Calculations on Hg2Pt3O8 (C2/m) (no spin) with r2SCAN yield a calculated electronic band gap of 0.85 eV. With an optimally tuned hybrid with spin-orbit coupling, we obtain for ZnAl₂Se₄ (Amm2, no. 38) a calculated electronic band gap of 2.76 eV. When ZnAl2Se4 (I-4) is measured, the band gap is 3.5 eV (single crystal, 298 K). With HSE06, we obtain for Al(SO4)F (C2/c) a calculated electronic band gap of 8.40 eV. Calculations on NaScO₂ (I4₁/amd, no. 141) with HSE06 yield a calculated electronic band gap of 5.36 eV. With r2SCAN, we obtain for Cs₂HgNiBr₆ (P6̄m2, no. 187) a calculated electronic band gap of 2.20 eV. Calculations on zavaritskite (BiOF) (P4/nmm, no. 129) with HSE06 yield a calculated electronic band gap of 4.53 eV. In experiments on it, the band gap is 3.4 eV. Calculations on AlO(OH) (R3m, no. 160) with HSE06+D3 yield a calculated electronic band gap of 8.03 eV. With HSE06, we obtain for Rb2MgI4 (I4/mmm) a calculated electronic band gap of 3.53 eV.